Computed values

* GaZnFe₆ (P4/mmm): DFT-r2SCAN formation energy -0.06 eV per atom
* PbAl2O4 (Ama2): DFT-HSE06 computed band gap 4.97 eV
* AlMnIr₂ (Pm-3m): r²SCAN, by a search for non-collinear orders net moment with spins free to turn 0.00 μB per formula unit
* iron(III) vanadate-I: r²SCAN+U magnetic moment 0.00 μB per atom
* Tl7Mn2F11 (Amm2): r²SCAN+U largest atomic moment 4.23 μB, magnetisation 0.00 T, lead of parallel spins over the best other order -13.3 meV per magnetic atom
* As2I4·H2O (P1): DFT-HSE06 computed least direct gap 2.78 eV
* NaCl-type strontia: DFT-PBE density 4.91 g/cm³, energy above competing phases -1314 meV/atom, cohesive energy 5.09 eV/atom; vs observed: density = 4.99 g/cm³ (cubic, single crystal, 300 K), cohesive energy = 5.2008 eV per atom (cubic, 0 K)
* SnZnFe₄V₂ (P4/mmm): DFT-r2SCAN magnetic moment 0.87 μB per atom
* Os₃CoVTa₃ (R-3m): DFT-r2SCAN volume 15.2 Å³ per atom
* Al₄Rh₃ (P4/mmm): DFT-PBE volume 14.9 Å³ per atom
* RbPaS3 (P63/mmc): r²SCAN+rVV10 magnetic moment 0.00 μB per atom
* WSnSr₂O₆ (P2₁), non-spin-polarized: r²SCAN+U formation energy -2.52 eV per atom
* EuBaLi₂F₆ (Fm-3m): DFT-r2SCAN largest atomic moment 6.88 μB, magnetisation 0.68 T, lead of parallel spins over the best other order 1 meV per magnetic atom
* FeLuO₃ (Fddd): r²SCAN+U magnetic moment 0.00 μB per atom; vs observed: FeLuO3 (orthoferrite, Pnma): saturation moment per atom = 0.0108 μB (in a saturating field, weak ferromagnetic moment of canted antiferromagnet)
* AgK₃Br₄ (Pm-3m): HSE06 under pressure (with r²SCAN+rVV10's cells and pressures) HSE06 gap's slope with the logarithm of the volume 0.58 eV, least direct HSE06 gap's slope with the logarithm of the volume -1.46 eV
* MoPO₄ (P4₁22): r²SCAN+U volume 11.4 Å³ per atom
* LiMg2Pt (Fm-3m): DFT-r2SCAN formation energy -0.65 eV per atom
* MnLi₂OSe (Pmma): a test of r²SCAN's magnetic order (no splitting calculated) mean altermagnetic splitting in HSE06 0.000 eV
* BiRh₄Pm (F-43m): DFT-r2SCAN formation energy -0.37 eV per atom
* MnNaTe₂ (I2₁2₁2₁): DFT-r2SCAN density 4.35 g/cm³, energy above competing phases 134 meV/atom, cohesive energy 2.83 eV/atom; vs observed: MnNaTe2 (P3m1): density = 4.068 g/cm³ (single crystal, X-ray density, single-crystal X-ray diffraction)
* Zr₂CBr₂ (R-3m): r²SCAN+rVV10 magnetic moment 0.00 μB per atom
* Zn₂SrN₂ (P-3m1): DFT-r2SCAN electronic permittivity by r2SCAN 7.13
* RuSc₃C₄ (Immm): DFT-r2SCAN formation energy -0.59 eV per atom
* SnGeSeS (R3m): r²SCAN+rVV10 magnetic moment 0.00 μB per atom